Simulation summary

At the LAK on r2SCAN geometries level, a Zn atom (bonded to 4 O; 2.88 Å from the defect) at interstitial H (charge -1; as H on metal; nearest metals Ga at 1.6 Å, Zn at 1.8 Å, Zn at 2.9 Å, Zn at 3.2 Å and Zn at 3.3 Å) in glassy InGaZnO4 (remark: such values missed their lab check; a learned potential made the glass; the structure isn't a minimum in HSE06; usually not the lowest form at this charge) shows a ⁶⁷Zn NMR quadrupolar coupling parameter C_Q of -31.9 MHz.